rev-vdW-DF2//r2SCAN+rVV10 run on (101) surface of α-cristobalite SiO₂ with a single-silanol density of 4.9 nm⁻², etch step (*O)3SiF + HF(g) + H2O(g) → (*O)2SiF2 + *OH + H2O(g) (HF breaking the Si-O back bond, with H2O as the proton's relay; biaxially strained by +2%), in-plane cell area of 1.70 nm² (remark: not checked against measurements) finished: pre-reaction coadsorption energy of the two molecules (negative values indicate binding) = -1.25 eV, reaction energy from separated reactants to separated products = 0.02 eV, reaction energy from separated reactants to separated products at the most favorable site found = -0.34 eV, reaction energy ΔE_r (free reactants to adsorbed products, desorption excluded) = -0.54 eV